[GGA-PBE] AgPt in P4/mmm (remark: doubtful: the cell and its end members may not have kept one structure): ΔE_mix vs. Fm-3m Pt and Fm-3m Ag = 52.20 meV per atom
[GGA-PBE] Al6P3As2Sb in P3m1: lattice parameter a = 4.018 Å, cell length c = 19.87 Å
[MACE-MPA-0 (machine-learned potential)] ordered Sc0.75Al0.25N in R-3m: volume = 10.7 Å³/atom
[GGA-PBE] LiMnS2(11-20) slab in R-3m, slab thickness = 7.0 Å (remark: not the ground state): nearest-neighbor distance averaged over all atoms = 2.382 Å, film thickness t from the outermost nuclear positions = 5.421 Å, minimum atomic pair distance r_min = 2.322 Å
[r²SCAN] SnSiO4 in C2221, Ga substituting for Sn, 1 in 4: lattice parameter a = 7.299 Å, unit-cell edge length b = 7.189 Å, cell length c = 7.287 Å, mean dopant-site bond length (CN = 4) = 1.824 Å, relative change in volume per atom = -1.034 %
[rSCAN] Sn2SiGeO8 in Immm (remark: doubtful: it includes the strain energy of another functional's geometry): formation enthalpy = -2.06 eV atom⁻¹
[RPBE] Ti3MoSi4 in Pmmm, ε_biaxial = -1.5%, strain plane (010) in the ordered-cell basis: density of states within about 0.4 eV of the Fermi energy = 0.605 states/eV per atom
[GGA-PBEsol] Ni3In2S2 shandite, neutral V_{In} center (6-fold site), supercell of 28 atoms: density of states within about 0.4 eV of the Fermi energy = 0.513 states/eV per atom
[GGA-PBE] ordered Ta0.25Nb0.75Ru, (010) slab, film thickness ~12 Å, plane indexed on the ordered lattice, W replacing the outermost Nb atoms: density of states within about 0.2 eV of the Fermi energy = 0.816 states/eV per atom
[optB86b-vdW] NiCu in P-6m2 (remark: doubtful: it includes the strain energy of another functional's geometry): formation enthalpy = 0.03 eV atom⁻¹
[optB88-vdW] AgCuIn4 in I422: density of states within about 0.4 eV of the Fermi energy = 0.397 states/eV per atom
[GGA-PBE] Sc2GeSiO7 in Cm (remark: doubtful): harmonic mean of the directional hole effective masses = 3.062 m0